Calculated properties

Calculations on the (010) surface plane of orthorhombic rubidium aluminate (RbAlO2) in Pna21, orthorhombic (film thickness 11.9 Å) with HSE06@PBE yield a calculated electronic band gap of 4.38 eV.
With GGA-PBEsol, we obtain for the orthorhombic Zr2SiGe(100) surface in Pmn21, orthorhombic (film thickness 7.6 Å) a work function Φ of 3.59 eV.
Calculations on GaAlO3 in R3c with GGA-PBEsol yield a V/N of 9.1 A^3/atom.
With r²SCAN, we obtain for a neutral Cr vacancy in CrNb3S6 in P6322 (40-atom cell) a density of states N(E) averaged over approximately EF ± 0.4 eV of 0.258 states/eV per atom, a spin polarisation near the Fermi level of 38.15 %, a net magnetic moment of the simulation cell (spin only) of 7.545 Bohr magnetons and a highest spin magnetic moment among all atomic sites of 2.645 Bohr magnetons.
Calculations on a Pb substitutional on In (site 2 of 3) in monoclinic In3Al2AsSb4 in Cm, monoclinic (on 1 of 9 sublattice sites) with GGA-PBEsol (remark: doubtful: it includes the strain energy of another functional's geometry) yield a substitution energy E_sub of 0.83 eV.
Calculations on a sheet of Fe2SSe in P4mm (2 layers) with rev-vdW-DF2 (remark: doubtful) yield a work function Φ of 5.02 eV.
Calculations on a neutral vacant Fe site in orthorhombic FeNiB2 in Pmn21, orthorhombic (32-atom supercell) with GGA-PBE yield a density of states N(E) averaged over approximately EF ± 0.4 eV of 0.437 states/eV per atom.
With LDA, we obtain for the trigonal Tl2CO(11-20) surface in P3m1, trigonal (film thickness 7.7 Å) (remark: doubtful) a work function Φ of 5.34 eV.
Calculations on the cubic MnV(110) surface in Pm-3m, cubic (film thickness 10.1 Å) with GGA-PBEsol (remark: doubtful) yield a mean NN distance of 2.405 Å, a vertical distance between the film's topmost and bottommost nuclei of 8.006 Å and a minimum nearest-neighbour distance of 2.338 Å.
Calculations on the orthorhombic TiTaWMo(010) surface in Cmm2, orthorhombic (film thickness 6.8 Å) with LDA yield a surface energy γ of 2.89 J m-2.
Calculations on a neutral Nb antisite on the Al site in orthorhombic aluminum niobate (AlNbO4) in Pnc2, orthorhombic (48-atom supercell) with GGA-PBEsol yield a calculated largest Eg near the Fermi energy of 2.786 eV and a calculated E_gap (HOMO-LUMO) of 0.000 eV.
Calculations on the orthorhombic LiBC5(010) surface in Amm2, orthorhombic (film thickness 11.5 Å) with GGA-PBE yield an EA of 4.94 eV.
With PBE+D4, we obtain for the (11-20) surface plane of rhombohedral LuAP (LuAlO3) in R3c, rhombohedral (film thickness 5.2 Å) a valence band maximum below the vacuum level of 5.96 eV.
Calculations on the monoclinic LiAgTa2Te6(010) surface in C2/m, monoclinic (film thickness 5.5 Å) with GGA-PBEsol yield a valence band maximum below the vacuum level of 4.83 eV.
With GGA-PBE, we obtain for a Na substitutional on Mg (site 2 of 2) in monoclinic Mg3ZnF8 in C2/m, monoclinic (16.7% Na substitution) a net magnetic moment of the simulation cell (spin only) of 0.996 Bohr magnetons and a highest spin magnetic moment among all atomic sites of 0.205 Bohr magnetons.
With GGA-PBE, we obtain for a sheet of Zr4S4Te3Se (remark: doubtful) a work function Φ of 4.92 eV.